Within DD-PBE0 on HSE06 geometries, the Lu–La complex (Lu_Hf–La_Hf) in monoclinic HfO2 (charge -1, spin 1/2, about C1 symmetry, nucleus: Lu with 7 O at 2.13 to 2.47 Å, part of the defect, 2.14 Å from the atom with the most spin) (remark: this charge is never the stable one; the isotropic part lacks core polarization) is found to have an isotropic ¹⁷⁵Lu hyperfine coupling a of -54.5 MHz and an anisotropic ¹⁷⁵Lu hyperfine constant b (A∥ = a + 2b) of 3.40 MHz.